trigonal PtNiCuAl3 in P3m1, -2.4% uniaxial strain along [1-100] by DFT-r2SCAN (remark: doubtful) -> energy relative to the unstrained cell 3.691 meV/atom
orthorhombic Pt3Mg in Cmmm by HSEsol+SOC (remark: without LO-TO splitting) -> top optical phonon 286 cm⁻¹
Be3CdZn3S7 in R3m by DFT-PBEsol -> volume 18 Å³ per atom
orthorhombic ordered CaPd2Si0.5Ge0.5As in Amm2 by HISS -> calculated band gap 0.0 eV